DFT results

In2BiSb (P4mm) was studied in hybrid DFT (HSE06), where its calculated band gap equals 0.00 eV.